DFT results

Task: estimate the hybrid DFT (HSE06) result for monoclinic Sb<sub>2</sub>Se<sub>3</sub> [P2<sub>1</sub>/c].
Answer: theoretical direct gap E<sub>g</sub>^dir 1.62 eV and theoretical band gap in the presence of spin-orbit coupling 1.41 eV
Measurements on Sb2Se3 (Pnma) find a smallest direct gap of 1.22 eV. Measurements on Sb2Se3 (phase not stated) find a band gap of 1.2 eV (direct, approximate value).

Task: estimate the HSE06+D3 result for tetragonal AlCuTe<sub>2</sub> [I-42d].
Answer: theoretical direct gap E<sub>g</sub>^dir 2.26 eV, D<sub>calc</sub> 5.46 g/cc and E<sub>compound</sub> − E<sub>competing</sub> phases -46 meV/atom
Experimentally, it has a band gap of 2.06 eV and a density of 5.5 g/cm³ (chalcopyrite).

Task: estimate the DFT (r2SCAN) result for the (101) facet of marcasite CrSb<sub>2</sub>.
Answer: H adsorption energy (r2SCAN) 0.23 eV

Task: estimate the DFT-PBEsol result for orthorhombic CHf<sub>3</sub>Sn [Cmcm].
Answer: enthalpy of formation -0.7 eV/atom

Q: What does DFT (r2SCAN) give for a Zn interstitial in tetragonal ordered HgSn<sub>0.5</sub>Si<sub>0.5</sub>P<sub>2</sub> [I-4]?
A: The total magnetic moment of the cell with one extra Zn atom relative to the pristine cell is 0.00 μ_B.

Q: What does DFT (r2SCAN) give for the (10-10) facet of hexagonal GaMn<sub>3</sub> (remark: on (10−10), next to Mn)?
A: The H<sub>2</sub>O dissociation barrier relative to the adsorbed molecule at the r2SCAN level is 0.86 eV, the activation barrier E<sub>a</sub> for dissociative adsorption of H<sub>2</sub>O(g) calculated with the r2SCAN functional is 0.26 eV, the DFT-r2SCAN energy of side-by-side H<sub>2</sub>O dissociation products is -0.73 eV and the r2SCAN transition-state energy for H<sub>2</sub>O dissociation is 0.259 eV.

Task: estimate the DFT (r2SCAN) result for ScFe10Si2 [Immm].
Answer: magnetization M 1.8 μB per atom

Q: What does DFT (r2SCAN) give for tetragonal BBaRu [P4/nmm] (remark: the magnetic order is undecided)?
A: The magnetization M is 0.2 μB per atom.

Q: What does RPBE give for the (11-20) facet of hexagonal Bi<sub>2</sub>FeY<sub>6</sub> [P-62m]?
A: The RPBE-calculated hydrogen adsorption energy ΔE_H* is -0.93 eV, the RPBE adsorption energy of CH<sub>3</sub> is 0.07 eV and the E<sub>ads</sub>(H) − E<sub>ads</sub>(CH<sub>3</sub>) (RPBE) is -1.00 eV.

Q: What does DFT (r2SCAN) give for orthorhombic C<sub>3</sub>Mg<sub>2</sub> [Pnnm]?
A: The magnetization M is 0.0 μB per atom.

Task: estimate the DFT (r2SCAN) result for monoclinic Nd<sub>5</sub>SiTe<sub>5</sub> [C2/m] (remark: 4f moments left out).
Answer: magnetization M 0.0 μB per atom

Task: estimate the DFT (r2SCAN) result for rhombohedral Pd<sub>7</sub>Rh [R-3m].
Answer: shear modulus 65 GPa and modulus of elasticity in tension 175 GPa

Q: What does the study of doping limits (r2SCAN, against HSE06's band edges) give for Bi2O2S [Pnnm]?
A: The n-type doping limit below the CBM is -0.37 eV and the VBM-referenced Fermi energy at the hole-doping limit is 0.85 eV.

Task: estimate the DFT (r2SCAN) result for Li2Cd3O4 [C2/m].
Answer: theoretical band gap 0.8 eV

Task: estimate the DFT (r2SCAN) result for orthorhombic Ce<sub>3</sub>Rh<sub>4</sub>Si<sub>4</sub> [Immm].
Answer: mean atomic volume 19 Å³ per atom

Task: estimate the r2SCAN+rVV10 result for monoclinic Na<sub>2</sub>Pb<sub>2</sub>S<sub>3</sub> [C2/m].
Answer: magnetization M 0.0 μB per atom

Task: estimate the hybrid DFT (HSE06) result for Ag16In7SbB8S32 [I-4].
Answer: theoretical band gap in the presence of spin-orbit coupling 1.51 eV, D<sub>calc</sub> 4.77 g/cc and E<sub>compound</sub> − E<sub>competing</sub> phases 50 meV/atom

Task: estimate the r2SCAN+rVV10 result for the (20-3) surface of Cr3Nb5Se20 [Pm].
Answer: γ<sub>surf</sub> 0.3 J/m²

Task: estimate the DFT (r2SCAN) result for the (-111) facet of triclinic Ag<sub>8</sub>BiGa<sub>7</sub>S<sub>8</sub>Se<sub>8</sub> [P1].
Answer: γ<sub>surf</sub> 0.4 J/m²

Task: estimate the DFT (r2SCAN) result for the (411) facet of tetragonal CoPd<sub>8</sub> [I4/mmm].
Answer: γ<sub>surf</sub> 1.7 J/m²

Q: What does r2SCAN+U give for tetragonal MnO<sub>4</sub>Ti<sub>2</sub> [I4<sub>1</sub>/a]?
A: The enthalpy of formation is -2.9 eV/atom.

Task: estimate the DD-r2SCANH result for orthorhombic C<sub>4</sub>N<sub>6</sub> [Cmce].
Answer: lowest direct band-to-band transition energy minus band gap in DD-r2SCANH 0.00 eV

Q: What does DFT (r2SCAN) give for Y2InSn3 [Amm2]?
A: The magnetization M is 0.0 μB per atom.

Task: estimate the DFT (r2SCAN) result for the (212) surface of ErPt2Cu [P4/mmm].
Answer: WF 4.1 eV

Q: What does r2SCAN+U+rVV10 give for rhombohedral Cl<sub>2</sub>NiO<sub>8</sub> [R-3]?
A: The B<sub>0</sub> is 26 GPa.

Q: What does DFT-PBEsol give for hexagonal Ag<sub>5</sub>Ba [P6/mmm]?
A: The B<sub>0</sub> is 71 GPa.

Task: estimate the DFT (r2SCAN) result for the (114) facet of tetragonal B<sub>2</sub>CNi<sub>2</sub>Tb [I4/mmm] (ISPIN = 1).
Answer: WF 4.0 eV

Q: What does DFT (r2SCAN) give for 6H-BaO<sub>3</sub>Ru?
A: The D<sub>calc</sub> is 7.07 g/cc, the E<sub>compound</sub> − E<sub>competing</sub> phases is -27 meV/atom, the E<sub>coh</sub> is 5.42 eV/atom and the total DOS at the Fermi energy is 0.24 per eV per atom.

Q: What does r2SCANh give for tetragonal GeO<sub>24</sub>Pb<sub>8</sub>Ti<sub>3</sub>Zr<sub>4</sub> [I4mm]?
A: The enthalpy of formation is -2.5 eV/atom.

Task: estimate the DFT (r2SCAN) result for a neutral O vacancy in anti-CdI2-type Ti2O [P-3m1].
Answer: vacancy-induced Δμ<sub>tot</sub> 0.00 μ_B

Task: estimate the DFT (r2SCAN) result for hexagonal PdSnTm [P-62m] (remark: 4f moments left out).
Answer: magnetization M 0.0 μB per atom

Q: What does DFT (r2SCAN) give for the (001) surface of Hf2Ag [I4/mmm]?
A: The γ<sub>surf</sub> is 1.5 J/m².